First-principles data

Within r2SCAN with HSE06 band edges, Si (100) with a V3Rh overlayer (remark: this method failed its lab check) is found to have a ΦBn of 0.53 eV and a ΦBp of 0.58 eV. Within r2SCAN+rVV10 with HSE06 band edges, Ir4Si5 (001) (P2_1/m) on top of Ge (111) (Fd-3m) (remark: this method failed a lab check: a barrier's change between two metals on one substrate) is found to have a ΦBn of 0.83 eV and a ΦBp of -0.16 eV. SmRh (110) (Pm-3m) on top of Ga7Te10 (01-12) (R32) was studied in r2SCAN+rVV10 with HSE06 band edges (remark: this method failed a lab check: a barrier's change between two metals on one substrate; 4f levels left out), where its ΦBn equals 0.76 eV and its ΦBp equals 0.73 eV. VSi2 on β-Ga2O3(001) was studied in r2SCAN with HSE06 band edges (remark: this method failed its lab check), where its ΦBn equals 0.22 eV and its ΦBp equals 3.97 eV. SrGa4 (101) (I4/mmm) on top of K2PtS2 (011) (Immm) was studied in r2SCAN+rVV10 with HSE06 band edges (remark: this method failed a lab check: a barrier's change between two metals on one substrate), where its ΦBn equals 0.53 eV and its ΦBp equals 1.88 eV. AlSb (110) with a Nb overlayer was studied in r2SCAN with HSE06 band edges (remark: this method failed a lab check: a barrier's change between two contacts on one III–V crystal; this method failed a lab check: a barrier's change between two nitrides or other such compounds on Si or Ge), where its ΦBn equals 0.75 eV and its ΦBp equals 0.83 eV. Within r2SCAN+rVV10 with HSE06 band edges, the Sr-ended orthorhombic perovskite-structured SrZrO3 (010)–TiN (001) interface is found to have a ΦBn of 0.57 eV. Si (100) with a Lu3Si5 overlayer, with segregated Al was studied in r2SCAN with HSE06 band edges (remark: this method failed its lab check), where its ΦBn equals 0.08 eV and its ΦBp equals 1.04 eV. ZnSe (110) with a TiSi overlayer was studied in r2SCAN with HSE06 band edges (remark: this method failed a lab check: a barrier's change between two contacts on one III–V crystal; this method failed a lab check: a barrier's change between two nitrides or other such compounds on Si or Ge), where its ΦBn equals 0.68 eV and its ΦBp equals 1.61 eV. Within r2SCAN with HSE06 band edges, AlGaN2 (0001) with a ScSb overlayer (remark: this method failed its lab check) is found to have a ΦBn of 2.37 eV and a ΦBp of 1.82 eV. Within r2SCAN+rVV10 with HSE06 band edges, SrTl (111) (Pm-3m) on top of AgCoO2 (0001) (P6_3/mmc) (remark: this method failed a lab check: a barrier's change between two metals on one substrate) is found to have a ΦBn of 1.14 eV and a ΦBp of 1.66 eV. Within r2SCAN with HSE06 band edges, Ge (100) with a Ta2AlC overlayer (remark: this method failed its lab check) is found to have a ΦBn of 0.49 eV and a ΦBp of 0.16 eV. N-terminated diamond (110) with a ZrGa2 overlayer was studied in r2SCAN with HSE06 band edges (remark: this method failed its lab check), where its ΦBn equals 2.90 eV and its ΦBp equals 2.40 eV. ZnS (110) with a VN overlayer was studied in r2SCAN with HSE06 band edges (remark: this method failed a lab check: a barrier's change between two contacts on one III–V crystal; this method failed a lab check: a barrier's change between two nitrides or other such compounds on Si or Ge), where its ΦBn equals 1.39 eV and its ΦBp equals 1.97 eV. Within r2SCAN+rVV10 with HSE06 band edges, ScAl3 (100) (Pm-3m) on top of SiSe2 (110) (Ibam) (remark: this method failed a lab check: a barrier's change between two metals on one substrate) is found to have a ΦBn of 0.19 eV and a ΦBp of 2.46 eV. Within r2SCAN with HSE06 band edges, InGaP2 (110) with a GdSi overlayer (remark: this method failed a lab check: a barrier's change between two contacts on one III–V crystal; this method failed a lab check: a barrier's change between two nitrides or other such compounds on Si or Ge; 4f levels left out) is found to have a ΦBn of 0.79 eV and a ΦBp of 0.94 eV. Fm-3m ScSb(100) on Fm-3m NaCl(100) was studied in r2SCAN+rVV10 with HSE06 band edges (remark: this method failed a lab check: a barrier's change between two metals on one substrate), where its ΦBn equals 2.50 eV and its ΦBp equals 4.18 eV. the orthorhombic perovskite-structured LaScO3 (100)–Mo (110) interface was studied in r2SCAN+rVV10 with HSE06 band edges, where its ΦBn equals 1.61 eV. VRh3 (110) (Pm-3m) on top of SiGe (110) (F-43m) was studied in r2SCAN+rVV10 with HSE06 band edges (remark: this method failed a lab check: a barrier's change between two metals on one substrate), where its ΦBn equals 0.95 eV and its ΦBp equals 0.06 eV. Within r2SCAN+rVV10 with HSE06 band edges, Zn (0001)/1L α-In2Se3 (octahedral In down) (remark: this method failed a lab check: a barrier's change between two contacts, against spectra) is found to have a ΦBn of -0.531 eV and a ΦBp of 2.069 eV. Within r2SCAN with hybrid band edges, amorphous Si1O1.22N0.52 on 4H-SiC (remark: a learned potential made the glass; this method failed a lab check: barrier for electrons) is found to have an electron injection barrier of 2.461 eV. Within r2SCAN+rVV10 with HSE06 band edges, P21/c Co2Al9(101) on P-4m2 AlGaAs2(100) [zincblende (110)] (remark: this method failed a lab check: a barrier's change between two metals on one substrate) is found to have a ΦBn of 0.93 eV and a ΦBp of 0.82 eV. Within r2SCAN with HSE06 band edges, BP (110) with a TiB overlayer (remark: this method failed its lab check) is found to have a ΦBn of 1.34 eV and a ΦBp of 0.60 eV. BAs (110) with a HfN overlayer was studied in r2SCAN with HSE06 band edges (remark: this method failed a lab check: a barrier's change between two contacts on one III–V crystal; this method failed a lab check: a barrier's change between two nitrides or other such compounds on Si or Ge), where its ΦBn equals 1.39 eV and its ΦBp equals 0.37 eV. O-terminated diamond (100) with a ZrW2 overlayer was studied in r2SCAN with HSE06 band edges (remark: this method failed its lab check), where its ΦBn equals 3.28 eV and its ΦBp equals 2.02 eV. AlN (000-1) with a NbS overlayer was studied in r2SCAN with HSE06 band edges (remark: this method failed its lab check), where its ΦBn equals 2.95 eV and its ΦBp equals 2.66 eV. Within r2SCAN+rVV10 with HSE06 band edges, LaTe (100) (Fm-3m) on top of SiO2 (110) (I-42d) (remark: this method failed a lab check: a barrier's change between two metals on one substrate) is found to have a ΦBn of 2.37 eV and a ΦBp of 5.46 eV. Within r2SCAN+rVV10 with HSE06 band edges, TaN (10-10) (P-6m2) on top of CoO (100) (Fm-3m) (remark: this method failed a lab check: a barrier's change between two metals on one substrate) is found to have a ΦBn of 1.88 eV and a ΦBp of 1.74 eV. RuO2 (110) (P4_2/mnm) on top of Rb2ZnCl4 (010) (Pnma) was studied in r2SCAN+rVV10 with HSE06 band edges (remark: this method failed a lab check: a barrier's change between two metals on one substrate), where its ΦBn equals 3.20 eV and its ΦBp equals 2.77 eV. the fluorite-structured CeO2 (111)–Au (001) interface was studied in r2SCAN+rVV10 with HSE06 band edges, where its ΦBn equals 0.95 eV. amorphous Al0.6Si0.4O1.7 on InAs was studied in r2SCAN with hybrid band edges (remark: a learned potential made the glass; this method failed its lab check), where its electron injection barrier equals 4.294 eV and its hole injection barrier equals 3.61 eV. Ir on GaAs(110) was studied in r2SCAN with HSE06 band edges (remark: this method failed a lab check: a barrier's change between two contacts on one III–V crystal; this method failed a lab check: a barrier's change between two nitrides or other such compounds on Si or Ge), where its ΦBn equals 0.47 eV and its ΦBp equals 0.75 eV. In experiments on Ir on GaAs, the Schottky barrier for electrons is 0.91 eV (300 K, n-type; average where reported values spread).